An O atom (bonded to 1 In and 2 Ga; 1.95 Å from the defect) at interstitial H (charge -1; as a hydroxyl; nearest metals Zn at 2.4 Å, Zn at 2.5 Å, Ga at 2.5 Å, Ga at 2.5 Å and In at 2.8 Å) in amorphous InGaZnO₄ was studied in HSE06 on r2SCAN geometries (remark: such values missed their lab check; a learned potential made the glass; metals trap two of the electrons, and in HSE06 such forms are almost never as stable as charge +1), where its ¹⁷O C_Q equals 4.92 MHz.